crystal; symmetry; system; theory; remark; result
Pd2PtNi12; C2/m, no. 12; -; PBE; -; "mean interatomic distance between palladium and its 12 nearest neighbouring atoms 2.631 Å; mean interatomic distance between platinum and its 12 nearest neighbouring atoms 2.626 Å"
PtNiGeSi; P21/m; (010) surface, 5.4 Å film; PBEsol; doubtful: it includes the strain energy of another functional's geometry; surface energy σ 1.7 J/m²
cadmium chloride (CdCl2); R-3m, no. 166; nanosheet, number of layers: 2; PBE+D3(BJ); -; ionization potential (IP) 8.0 eV
3R-MoSSe; R3m; sheet, 1 layer; HSE06; doubtful; ionization potential (IP) 6.4 eV
Hf2Ti3CN4; R-3m; -; r2SCAN; -; DOS within ~0.4 eV of E_F 0.364 states/eV per atom
YScInN3; -; (010) film, about 7 Å thick (on the ordered crystal's own axes), with Lu for the outermost Y; HSE06; -; calculated band gap E_g 2.3 eV
Ru5Pt3; P-6m2, no. 187; Au_Pt defect (next to 9 Pt and 3 Ru), 16.7% Au-doped; PBEsol; -; DOS within ~0.4 eV of E_F 0.988 states/eV per atom
Ta2NbSi6; C222; (001) surface, 6.6 Å film; PBEsol; -; E_vac − E_F 4.2 eV
ordered GaSe0.5S0.5; P-3m1, no. 164; nanosheet, number of layers: 3; PBE+D3; -; calculated smallest direct gap 1.584 eV
tetragonal silicon disulfide(110) surface; -; thickness t = 8.0 Å; PBE; -; E_vac − E_CBM 4.4 eV
MgCdF4; P4/mmm; neutral Cd-on-Mg antisite, 24-atom cell; PBEsol; -; "average nearest-neighbor outward relaxation at the defect site 0.102 Å; largest host-atom relaxation distance 0.104 Å"
BeAlB(110) surface; F-43m, no. 216; thickness t = 3.5 Å; PET-OMat-S (machine-learned potential); -; surface energy σ 1.7 J/m²
dicalcium cuprate (Ca2CuO3); Immm, no. 71; (001) surface, thickness t = 12.0 Å; PBEsol; -; "average nearest-neighbor distance 2.051 Å; slab thickness between the outermost nuclei 9.876 Å; separation of the closest pair of atoms 1.890 Å"
MgSn2O4; Imma, no. 74; Va_O[0] defect (3-fold site), calculated in a cell of 28 atoms; LDA; -; "average nearest-neighbor outward relaxation at the defect site 0.001 Å; largest host-atom relaxation distance 0.416 Å"
NaBi; -; (110) film, about 12 Å thick ({100} on the underlying cubic axes), with Ag for the outermost Na; r2SCAN; -; E_vac − E_F 4.5 eV
cubic double perovskite barium yttrium tantalate(110) surface; -; thickness t = 6.0 Å; PBE; -; E_vac − E_CBM 2.9 eV